First-principles data

According to rev-vdW-DF2, the sublimation 1/2 Mg2(dmamp)2(acac)2(s) → MgC11H21NO3(g) (molecular solid, space group: P$\bar{1}$, formula units per primitive cell: 1) (remark: this method missed its lab check on differences between like compounds; this functional's sublimation energies depend on the pseudopotentials) has a static-lattice sublimation energy of 190.5 kJ mol⁻¹ and an enthalpy of sublimation at 298 K of 184.8 kJ mol⁻¹. According to rev-vdW-DF2, solid-phase Sc(C$_5$H$_5$)$_3$ (molecular crystal, space group P212121, 4 formula units per primitive cell, hypothetical packing copied from the Yb analogue) (remark: this method missed its lab check on differences between like compounds; this functional's sublimation energies depend on the pseudopotentials) has a static-lattice sublimation energy of 117.7 kJ mol⁻¹, an enthalpy of sublimation at 298 K of 112.2 kJ mol⁻¹, a static sublimation energy without molecular relaxation of 120.0 kJ mol⁻¹ and a molecular relaxation energy (gas-phase minimum minus isolated molecule at its crystal geometry) of -2.3 kJ mol⁻¹. At the r2SCAN-D4//rev-vdW-DF2 level, the sublimation 1/2 Zn2(C5H15N2Si)2(Et)2(s) → ZnC7H20N2Si(g) (C5H15N2Si has SMILES CN(C)[N-][Si](C)(C)C) (molecular crystal, space group P-1, 1 formula unit per primitive cell, an ordered model of a disordered crystal) (remark: the same calculation in rev-vdW-DF2 missed its lab check on differences between like compounds) shows a static-lattice sublimation energy of 108.2 kJ mol⁻¹ and a heat of sublimation at 298 K (approximated as static energy − 2RT) of 103.2 kJ mol⁻¹. According to r2SCAN+rVV10//rev-vdW-DF2, the sublimation In2(C7H8NO)2(Me)4(s) → In2(C7H8NO)2(Me)4(g) (C7H8NO has SMILES CC([O-])c1ccccn1) (molecular crystal, space group P2/c, 2 formula units per primitive cell, hypothetical packing copied from the Ga analogue) (remark: the same calculation in rev-vdW-DF2 missed its lab check on differences between like compounds) has a static-lattice sublimation energy of 168.4 kJ mol⁻¹ and a heat of sublimation at 298 K (approximated as static energy − 2RT) of 163.4 kJ mol⁻¹. At the PBE0-D4//rev-vdW-DF2 level, solid Si2H6S (SMILES [SiH3]S[SiH3]) (molecular crystal, space group Pbcn, 8 formula units per primitive cell) (remark: the same calculation in rev-vdW-DF2 missed its lab check on differences between like compounds) shows a static-lattice sublimation energy of 57.6 kJ mol⁻¹, an enthalpy of sublimation at 298 K of 52.0 kJ mol⁻¹ and a D4 dispersion contribution to the static sublimation energy of 55.6 kJ mol⁻¹.